Crystal & Symmetry & Method & Stoner factor (maximum value) \\
\hline
Na3 Nb4 O12 Sr1 & Im$\bar{3}$, no. 204 & linear response in LDA & 0.38 \\
1T-titanium ditelluride & P$\bar{3}$m1, no. 164 & linear response in LDA & 0.61 \\
Y3Zr2Sn2Sb & Cmcm & linear response in LDA & 0.54 \\